{"compound": "CuSeO4", "space_group": "C2/c", "method": "DFT-r2SCAN", "electron effective mass for density of states calculations [m_e]": 5.6, "effective density of states at the conduction band edge at 300 K [cm^-3]": 3.4e+20, "splitting between the lowest CB and the next like-spin CB [eV]": 0.00, "separation between the spin-up and spin-down conduction band minima [eV]": 1.46, "hole effective mass m_h* [m_e]": 2.7, "density-of-states mass m_d* for holes [m_e]": 1.7}
{"compound": "Ba2 Ge1 Pt1", "space_group": "P2₁/m", "method": "DFT-r2SCAN", "electronic DOS at the Fermi energy [per eV per atom]": 0.21}
{"compound": "Al2 Ca1 S2 Se2", "space_group": "Cccm", "method": "r²SCAN shifted to the HSE06 gap", "static refractive index n(0)": 2.23, "high-frequency relative permittivity": 4.96, "index of refraction n for 589 nm light": 2.31, "birefringence in the long-wavelength limit": 0.118, "birefringence Δn at 589 nm": 0.134, "Abbe number V_d": 21}
{"compound": "ordered NbNiGe₀.₅Si₀.₅", "space_group": "Pmc2₁", "method": "DFT-r2SCAN", "real part of the dielectric function at 633 nm": 6.4, "dielectric loss factor ε″ at 633 nm wavelength": 23}